charge-compensated Y/Gd co-doped polar orthorhombic Hf0.5Zr0.5O2 (Pca2_1) with Y on 3.12% and Gd on 3.12% of cation sites and vacancies on 1.56% of O sites, σ = 0, single SQS configuration, Hf15Zr15YGdO63; r²SCAN (remark: not checked against measurements); unit-cell edge length a: 5.281 Å; lattice constant b: 5.068 Å; lattice parameter c: 5.107 Å
polar o-phase (Pca21) Hf0.25Zr0.75O2 containing uncompensated O vacancies at a site concentration of 3.12%, σ = 0, single SQS configuration, Zr24Hf8O62; GGA-PBEsol (remark: not checked against measurements); unit-cell edge length a: 5.247 Å; lattice constant b: 5.044 Å; lattice parameter c: 5.044 Å